Relaxed structures from a DFT study of Mn on Ga's site at the As core of the perfect 60° dislocation in GaAs (F-43m)

They can include metastable forms and reference structures, such as a clean host or a free molecule. Learned potentials proposed many of the starting structures, and made any amorphous part.

The defect in the dipole's cell (As288Ga287Mn, charge +2, net moment 3.7 μB), relaxed in r2SCAN:
576
Lattice="18.9511 -19.7375 -0.8986 22.6495 19.7375 0.508 0 0 16.0337" pbc="T T T"
As 24.816 -0.431 -0.217
As 23.008 -3.703 0.021
Ga 18.324 -2.871 0.006
Ga 25.318 -2.868 0.023
Ga 23.178 -6.168 0.148
As 16.081 -3.743 0.095
As 20.667 -16.859 0.191
Ga 23.05 -16.034 0.177
As 23.199 -13.563 0.228
As 25.608 -10.268 0.237
Ga 20.929 -9.45 0.224
As 20.87 -6.987 0.169
As 27.956 -6.91 0.216
Ga 16.261 -6.189 0.227
As 30.337 -3.43 0.195
Ga 16.129 -16.036 0.256
As 16.28 -13.58 0.321
Ga 25.558 -12.759 0.251
Ga 18.584 -12.738 0.26
As 18.624 -10.28 0.267
Ga 27.952 -9.426 0.282
Ga 30.3 -5.985 0.279
Ga 14.068 -9.485 0.38
As 14.006 -7.06 0.385
Ga 11.66 -3.05 0.446
As 11.785 -10.296 0.503
Ga 32.88 -2.738 0.493
As 11.185 -0.683 0.463
Ga 9.466 -6.379 0.608
As 40.468 -0.435 0.638
As 7.157 -7.058 0.714
As 9.472 -3.992 0.738
As 33.512 -0.319 0.732
Ga 35.923 0.441 0.684
As 36.468 2.864 0.829
Ga 5.176 -2.854 0.861
As 5.741 -0.438 1.04
Ga 1.255 0.438 0.999
Ga 32.143 3.962 1.002
Ga 34.446 7.034 0.953
Ga 8.147 0.377 1.083
As 8.833 2.776 1.147
As 29.907 3.101 1.143
As 32.133 6.35 1.056
Ga 27.563 7.068 1.237
Ga 29.812 10.271 1.155
Ga 11.36 3.473 1.294
As 11.318 6.02 1.267
Ga 13.653 6.938 1.34
As 13.659 9.456 1.284
As 27.52 9.489 1.251
Ga 22.973 10.282 1.347
Ga 25.332 13.59 1.329
Ga 25.446 3.74 1.419
As 18.406 6.159 1.418
As 25.312 6.185 1.355
Ga 20.713 6.986 1.409
As 20.67 9.447 1.377
Ga 16.004 10.279 1.353
As 23.029 12.74 1.373
As 16.067 12.766 1.355
Ga 18.428 13.561 1.391
As 18.633 16.025 1.449
As 25.51 16.043 1.404
Ga 21.01 16.868 1.447
As 16.254 2.847 1.484
As 23.208 2.86 1.515
Ga 18.558 3.696 1.508
As 14.454 -0.523 1.608
Ga 16.687 0.404 1.7
Ga 23.614 0.421 1.744
As 21.351 -0.436 1.764
As 28.269 -0.357 1.786
As 19.507 -3.709 2.033
Ga 21.788 -2.877 1.995
As 26.599 -3.652 2.073
Ga 14.934 -2.919 2.093
Ga 28.948 -2.769 2.129
Ga 30.272 0.896 2.073
As 17.212 -16.881 2.246
Ga 19.549 -16.023 2.203
Ga 22.045 -12.735 2.233
As 22.093 -10.267 2.23
Ga 24.423 -9.448 2.229
As 17.415 -7.007 2.232
As 24.385 -6.971 2.169
Ga 19.696 -6.167 2.165
Ga 26.713 -6.131 2.195
As 19.715 -13.562 2.257
Ga 15.186 -12.732 2.339
As 29.118 -10.307 2.304
Ga 17.484 -9.457 2.277
As 31.477 -6.88 2.313
As 15.201 -10.296 2.371
Ga 12.875 -6.287 2.416
As 12.763 -3.877 2.418
Ga 10.637 -9.533 2.527
Ga 33.856 -6.119 2.454
As 34.021 -3.635 2.502
As 10.613 -7.133 2.583
Ga 36.459 -2.861 2.559
Ga 6.069 -6.215 2.741
As 36.991 -0.432 2.673
Ga 39.377 0.42 2.651
As 6.157 -3.783 2.84
Ga 8.455 -3.099 2.778
Ga 32.58 0.723 2.78
Ga 35.469 3.782 2.852
As 35.546 6.203 2.935
As 2.286 -0.414 3.022
Ga 4.659 0.446 3.035
As 33.178 3.079 2.975
As 9.051 -0.733 3.086
As 5.212 2.871 3.096
Ga 7.652 3.641 3.14
Ga 30.997 7.105 3.082
As 30.963 9.507 3.137
Ga 28.764 3.896 3.164
As 7.76 6.127 3.169
As 28.718 6.303 3.224
Ga 10.138 6.904 3.247
As 12.669 2.723 3.34
As 24.11 9.455 3.344
Ga 12.487 10.328 3.267
Ga 26.392 10.3 3.271
As 26.423 12.737 3.317
As 26.597 2.911 3.43
Ga 14.992 3.651 3.445
As 14.878 6.133 3.368
As 21.881 6.161 3.418
Ga 17.207 6.973 3.407
Ga 24.161 7.005 3.363
As 17.179 9.449 3.366
Ga 19.508 10.266 3.38
As 19.572 12.732 3.394
Ga 21.9 13.566 3.385
As 22.101 16.026 3.447
Ga 24.434 16.891 3.42
Ga 13.163 0.269 3.497
As 19.764 2.862 3.537
Ga 22.041 3.705 3.504
As 17.896 -0.437 3.748
Ga 20.16 0.417 3.735
Ga 27.037 0.494 3.738
As 24.812 -0.431 3.794
As 23.004 -3.704 4.032
Ga 18.336 -2.873 4.021
Ga 25.315 -2.868 4.033
As 16.096 -3.745 4.113
As 20.65 -16.857 4.207
Ga 23.025 -16.018 4.201
As 23.191 -13.553 4.242
As 25.606 -10.266 4.246
Ga 20.928 -9.452 4.234
As 20.867 -6.987 4.179
As 27.957 -6.914 4.223
Ga 16.267 -6.19 4.239
Ga 23.177 -6.169 4.159
As 30.338 -3.431 4.203
Ga 16.133 -16.037 4.266
As 16.281 -13.581 4.332
Ga 25.552 -12.755 4.265
Ga 18.585 -12.74 4.271
As 18.622 -10.28 4.279
Ga 27.953 -9.432 4.289
Ga 30.3 -5.987 4.287
Ga 14.073 -9.492 4.393
As 14.016 -7.069 4.403
Ga 11.641 -3.04 4.427
As 11.131 -0.668 4.395
As 11.79 -10.305 4.505
Ga 32.884 -2.739 4.501
Ga 9.469 -6.39 4.611
As 7.157 -7.064 4.718
As 9.466 -4.007 4.732
As 40.435 -0.435 4.656
As 33.52 -0.32 4.739
Ga 35.933 0.44 4.691
As 36.471 2.865 4.839
Ga 5.161 -2.858 4.861
As 5.699 -0.439 5.048
Ga 8.107 0.348 5.038
Ga 1.201 0.446 5.028
Ga 32.143 3.96 5.009
Ga 34.449 7.028 4.958
As 8.817 2.751 5.15
As 32.134 6.348 5.063
As 29.906 3.1 5.15
Ga 27.562 7.066 5.245
Ga 29.812 10.266 5.162
Ga 11.349 3.466 5.295
As 11.313 6.012 5.275
Ga 13.65 6.932 5.347
As 13.656 9.451 5.292
As 27.519 9.486 5.259
Ga 25.327 13.585 5.335
Ga 25.446 3.739 5.428
As 18.403 6.157 5.426
As 25.311 6.183 5.363
Ga 20.71 6.984 5.417
As 20.667 9.445 5.385
Ga 16.001 10.275 5.361
Ga 22.971 10.28 5.355
As 23.024 12.737 5.38
As 16.063 12.763 5.364
Ga 18.423 13.558 5.401
As 25.499 16.039 5.411
As 16.25 2.845 5.492
As 23.208 2.859 5.524
Ga 18.556 3.693 5.515
As 18.624 16.023 5.46
Ga 20.997 16.865 5.46
As 14.436 -0.527 5.614
Ga 16.674 0.401 5.703
As 21.348 -0.436 5.784
As 28.27 -0.358 5.793
Ga 23.612 0.421 5.759
Ga 21.788 -2.877 6.009
As 19.507 -3.708 6.051
As 26.599 -3.653 6.08
Ga 14.928 -2.918 6.097
Ga 28.948 -2.77 6.136
Ga 30.274 0.893 6.074
Ga 19.546 -16.023 6.225
As 22.093 -10.267 6.243
Ga 24.424 -9.451 6.242
As 17.412 -7.002 6.25
As 24.385 -6.973 6.179
Ga 19.694 -6.166 6.178
Ga 26.714 -6.133 6.202
As 17.21 -16.882 6.261
As 19.714 -13.562 6.27
Ga 22.045 -12.734 6.252
As 29.117 -10.312 6.313
Ga 17.482 -9.454 6.289
As 31.476 -6.882 6.322
Ga 15.185 -12.731 6.351
As 15.199 -10.294 6.388
Ga 12.87 -6.276 6.418
As 12.748 -3.861 6.409
Ga 10.643 -9.552 6.529
Ga 33.855 -6.121 6.464
As 34.02 -3.636 6.513
As 10.62 -7.157 6.576
Ga 36.458 -2.862 6.572
Ga 6.065 -6.227 6.743
As 36.987 -0.432 6.689
Ga 39.37 0.42 6.677
As 6.142 -3.794 6.836
Ga 8.438 -3.122 6.764
Ga 32.582 0.723 6.785
Ga 35.469 3.784 6.861
As 35.544 6.206 6.946
As 9.006 -0.746 7.043
As 2.262 -0.415 7.031
Ga 4.623 0.446 7.041
As 33.178 3.08 6.983
As 5.2 2.867 7.105
Ga 7.642 3.633 7.144
Ga 30.997 7.1 7.089
As 30.964 9.5 7.142
Ga 28.764 3.893 7.172
As 7.758 6.121 7.176
As 28.717 6.3 7.232
As 12.663 2.723 7.346
Ga 10.136 6.899 7.256
Ga 12.486 10.325 7.275
Ga 26.389 10.295 7.278
As 26.417 12.732 7.323
As 26.597 2.909 7.438
As 14.876 6.131 7.376
As 21.878 6.157 7.426
Ga 17.205 6.971 7.416
Ga 24.158 7.002 7.37
As 17.177 9.447 7.375
As 24.107 9.451 7.352
Ga 19.506 10.265 7.388
As 19.569 12.731 7.403
Ga 21.896 13.564 7.393
Ga 24.425 16.888 7.428
Ga 13.149 0.273 7.502
As 19.76 2.86 7.545
Ga 14.988 3.65 7.453
Ga 22.038 3.702 7.513
As 22.094 16.023 7.456
Ga 20.138 0.414 7.749
Ga 27.041 0.494 7.745
As 17.863 -0.436 7.766
As 24.817 -0.432 7.802
As 23.009 -3.704 8.041
Ga 18.32 -2.87 8.033
Ga 25.319 -2.869 8.041
As 16.073 -3.732 8.131
As 20.658 -16.859 8.224
Ga 23.041 -16.032 8.23
Ga 20.929 -9.45 8.244
As 20.87 -6.987 8.188
As 27.956 -6.914 8.23
Ga 23.179 -6.169 8.167
As 30.337 -3.432 8.211
Ga 16.129 -16.037 8.278
As 16.28 -13.582 8.342
As 23.196 -13.562 8.257
Ga 25.558 -12.768 8.282
Ga 18.584 -12.739 8.281
As 18.623 -10.281 8.287
As 25.609 -10.274 8.257
Ga 27.953 -9.432 8.297
Ga 16.255 -6.18 8.254
Ga 30.3 -5.987 8.294
As 11.086 -0.663 8.347
Ga 14.065 -9.477 8.406
As 13.999 -7.048 8.418
Ga 11.625 -3.033 8.421
As 11.784 -10.297 8.522
Ga 32.881 -2.739 8.51
Ga 9.473 -6.434 8.599
As 7.153 -7.076 8.719
As 9.474 -4.058 8.693
As 40.449 -0.435 8.675
As 33.512 -0.319 8.749
Ga 35.924 0.441 8.703
As 36.468 2.866 8.848
Ga 5.156 -2.872 8.86
As 5.663 -0.444 9.046
Ga 8.031 0.376 8.958
Ga 32.143 3.962 9.018
Ga 34.447 7.034 8.971
Ga 1.225 0.442 9.062
As 32.133 6.35 9.073
As 8.806 2.747 9.159
As 29.907 3.102 9.159
Ga 29.809 10.256 9.167
Ga 11.343 3.461 9.301
As 11.31 6.01 9.286
Ga 27.56 7.061 9.252
As 13.656 9.451 9.301
As 27.516 9.48 9.265
Ga 25.324 13.583 9.342
Ga 25.445 3.737 9.436
As 18.402 6.154 9.434
As 25.309 6.181 9.371
Ga 13.649 6.931 9.357
Ga 20.709 6.981 9.425
As 20.666 9.443 9.393
Ga 16.002 10.275 9.371
Ga 22.969 10.278 9.363
As 23.022 12.735 9.388
As 16.065 12.763 9.373
Ga 18.425 13.558 9.411
As 25.493 16.037 9.417
As 16.243 2.846 9.501
As 23.207 2.858 9.532
Ga 18.552 3.69 9.524
As 18.629 16.023 9.471
Ga 21.003 16.866 9.476
As 14.354 -0.509 9.667
Ga 16.625 0.398 9.724
As 21.351 -0.437 9.785
As 28.271 -0.358 9.802
Ga 23.613 0.42 9.763
Ga 21.788 -2.878 10.015
As 19.507 -3.71 10.054
As 26.601 -3.653 10.089
Ga 14.899 -2.903 10.119
Ga 28.949 -2.77 10.145
Ga 30.272 0.896 10.088
Ga 19.546 -16.022 10.234
As 22.095 -10.266 10.25
Ga 24.425 -9.45 10.248
As 24.387 -6.973 10.186
Ga 19.695 -6.167 10.184
Ga 26.715 -6.133 10.211
As 17.209 -16.882 10.27
As 19.715 -13.562 10.278
Ga 22.045 -12.733 10.259
As 29.119 -10.305 10.32
Ga 17.482 -9.455 10.295
As 17.413 -7.005 10.252
As 31.477 -6.879 10.33
Ga 15.184 -12.731 10.358
As 15.199 -10.294 10.391
Ga 12.847 -6.252 10.436
As 12.709 -3.824 10.436
Ga 10.636 -9.535 10.549
Ga 33.856 -6.118 10.472
As 34.02 -3.634 10.521
As 10.6 -7.135 10.604
Ga 36.458 -2.861 10.581
Ga 6.057 -6.245 10.744
Ga 8.437 -3.236 10.723
As 36.985 -0.431 10.697
Ga 39.368 0.42 10.686
As 6.127 -3.818 10.835
As 9.006 -0.869 10.846
Ga 32.579 0.724 10.797
Ga 35.467 3.784 10.871
As 33.176 3.08 10.993
As 35.543 6.207 10.956
As 2.315 -0.417 11.058
Ga 4.714 0.417 11.112
As 5.234 2.854 11.129
Ga 30.997 7.105 11.099
Ga 7.69 3.604 11.206
Ga 28.764 3.895 11.181
As 7.77 6.106 11.192
As 28.717 6.302 11.241
As 30.961 9.506 11.154
Ga 10.139 6.908 11.269
Ga 12.489 10.33 11.283
Ga 26.386 10.288 11.285
As 26.411 12.722 11.328
As 12.648 2.774 11.382
As 26.597 2.91 11.446
As 14.879 6.139 11.387
As 21.877 6.157 11.434
Ga 17.209 6.974 11.424
Ga 24.157 6.999 11.379
As 24.105 9.448 11.36
As 17.181 9.45 11.384
Ga 19.51 10.267 11.397
As 19.575 12.733 11.412
Ga 21.903 13.566 11.404
Ga 24.444 16.893 11.446
Ga 14.994 3.658 11.464
Ga 22.037 3.702 11.52
As 22.109 16.025 11.469
Ga 13.095 0.345 11.591
As 19.76 2.86 11.553
Ga 20.145 0.415 11.747
As 17.875 -0.439 11.756
As 24.816 -0.432 11.809
Ga 27.041 0.495 11.753
As 23.008 -3.704 12.048
Ga 18.324 -2.872 12.036
Ga 25.318 -2.868 12.049
As 16.08 -3.742 12.123
As 20.66 -16.859 12.227
Ga 23.043 -16.027 12.225
As 20.87 -6.987 12.195
As 27.957 -6.912 12.24
Ga 23.179 -6.169 12.174
As 30.338 -3.43 12.22
Ga 16.128 -16.036 12.285
As 16.28 -13.581 12.348
As 23.198 -13.558 12.261
Ga 25.562 -12.761 12.283
Ga 18.583 -12.738 12.288
As 18.624 -10.28 12.293
As 25.609 -10.27 12.262
Ga 20.929 -9.45 12.251
Ga 27.954 -9.43 12.305
Ga 16.258 -6.189 12.255
Ga 30.301 -5.986 12.303
As 10.927 -0.678 12.297
Ga 14.065 -9.482 12.407
As 14.001 -7.055 12.412
As 11.784 -10.297 12.531
Ga 11.561 -3.059 12.471
Ga 32.881 -2.739 12.518
Ga 9.452 -6.401 12.636
As 7.142 -7.068 12.736
As 40.451 -0.434 12.68
Ga 35.924 0.442 12.712
As 9.402 -4.014 12.761
As 33.513 -0.319 12.758
Ga 5.199 -2.838 12.871
As 36.467 2.866 12.857
As 5.955 -0.489 13.011
Mn 8.527 0.2 12.996
Ga 32.142 3.962 13.027
Ga 34.446 7.035 12.98
Ga 1.228 0.438 13.06
As 32.132 6.35 13.081
As 8.919 2.718 13.188
As 29.906 3.103 13.168
Ga 29.806 10.262 13.18
Ga 11.328 3.54 13.335
As 11.335 6.062 13.299
Ga 27.56 7.064 13.263
As 13.665 9.469 13.31
As 27.515 9.484 13.276
Ga 25.446 3.738 13.444
As 18.404 6.158 13.443
As 25.31 6.182 13.38
Ga 13.665 6.957 13.369
Ga 20.711 6.984 13.434
As 20.669 9.446 13.402
Ga 16.009 10.285 13.379
Ga 22.974 10.281 13.372
As 23.033 12.739 13.397
As 16.07 12.77 13.381
Ga 18.429 13.563 13.419
Ga 25.338 13.588 13.352
As 25.532 16.04 13.425
As 16.247 2.848 13.512
As 23.207 2.859 13.54
Ga 18.555 3.693 13.533
As 18.632 16.026 13.478
Ga 21.007 16.868 13.481
As 14.399 -0.522 13.632
Ga 16.651 0.402 13.707
As 21.351 -0.437 13.789
As 28.27 -0.357 13.81
Ga 23.614 0.42 13.77
Ga 21.788 -2.878 14.021
As 19.507 -3.71 14.06
As 26.6 -3.652 14.097
Ga 14.909 -2.924 14.105
Ga 30.272 0.897 14.095
Ga 19.546 -16.021 14.235
As 24.387 -6.972 14.194
Ga 19.695 -6.167 14.19
Ga 26.715 -6.132 14.219
Ga 28.949 -2.769 14.153
As 17.21 -16.881 14.275
As 19.715 -13.561 14.284
Ga 22.046 -12.732 14.262
As 22.095 -10.265 14.257
As 29.12 -10.297 14.333
Ga 17.483 -9.457 14.302
Ga 24.425 -9.449 14.255
As 17.414 -7.007 14.258
As 31.478 -6.876 14.339
Ga 15.184 -12.73 14.364
As 15.199 -10.294 14.396
Ga 12.858 -6.272 14.432
As 12.727 -3.851 14.43
Ga 33.857 -6.116 14.481
As 34.021 -3.633 14.529
Ga 10.636 -9.534 14.556
As 10.604 -7.133 14.613
Ga 36.458 -2.861 14.587
As 36.985 -0.431 14.704
Ga 39.369 0.42 14.689
Ga 6.074 -6.207 14.768
Ga 8.457 -3.065 14.819
Ga 32.578 0.724 14.805
As 6.163 -3.771 14.867
Ga 35.467 3.785 14.879
As 2.363 -0.419 15.025
Ga 4.792 0.41 14.994
As 33.176 3.08 15.001
As 35.543 6.207 14.963
As 5.253 2.857 15.106
Ga 7.699 3.629 15.13
Ga 30.997 7.105 15.108
As 9.144 -0.709 15.184
Ga 28.764 3.896 15.191
As 7.772 6.122 15.192
As 30.961 9.507 15.163
As 28.717 6.303 15.25
Ga 10.141 6.919 15.278
Ga 12.49 10.334 15.294
Ga 26.393 10.303 15.297
As 26.427 12.741 15.343
As 12.665 2.737 15.362
As 14.882 6.138 15.395
As 21.881 6.161 15.443
Ga 17.209 6.976 15.434
Ga 24.161 7.006 15.388
As 17.182 9.452 15.392
As 24.112 9.456 15.37
Ga 19.511 10.269 15.406
As 19.578 12.735 15.419
Ga 21.907 13.569 15.409
Ga 24.458 16.896 15.438
Ga 13.16 0.281 15.549
As 26.597 2.911 15.455
Ga 14.987 3.654 15.475
Ga 22.04 3.704 15.529
As 22.118 16.028 15.471
As 19.762 2.862 15.561
As 17.877 -0.436 15.76
Ga 20.147 0.415 15.751
Ga 27.041 0.495 15.762
